Computed values

compound  case  functional  remark  activation barrier for moving 10 Å from the ground-state site [eV]
Ir_i in amorphous GeO$_2$  +1 charge state, average over supercells  DFT-r2SCAN  not checked against measurements; a learned potential made the glass; a lower path may be missing; a saddle is unconfirmed  2.56
Ga_i in amorphous Ta$_3$N$_5$  +3 charge state, average over supercells  HSE06 on r²SCAN geometries  not checked against measurements; a learned potential made the glass; a lower path may be missing  3.29